optB88-vdW gives the (11-20) Hf3NbC2Si2 surface in P3m1, #156 (8.0 Å film) a calculated E_gap of 0.00 eV.

HSE06 gives the (001) YPo surface in Fm-3m, #225 (15.6 Å film) a calculated E_gap of 0.00 eV.